Computed values

Formula; Case; Method; Result
[Ta(HCO₃)(OH)₄(H₂O)](aq); "octahedral, singlet, ligand bound by 1 O, protonated at O; ligand, in any protonation state: carbonate"; B3LYP-D4/C-PCM with 12 explicit outer waters; "average Ta–O(ligand) bond length 2.079 Å; mean Ta–OH bond distance 1.949 Å; mean tantalum–oxygen distance for inner-sphere water ligands 2.228 Å; hydrogen-bond number NHB (donor: solute, acceptor: outer waters) 6; number of hydrogen bonds donated to the solute by outer-shell water molecules 6"
aqueous [Ta(O2)(OH)5]²⁻; "pentagonal bipyramidal, singlet, ligand bound by 2 O; ligand, in any protonation state: peroxide"; B3LYP-D4/C-PCM with 12 explicit outer waters; "average Ta–O(ligand) bond length 2.040 Å; mean Ta–OH bond distance 2.046 Å; hydrogen-bond number NHB (donor: solute, acceptor: outer waters) 2; number of hydrogen bonds donated to the solute by outer-shell water molecules 10"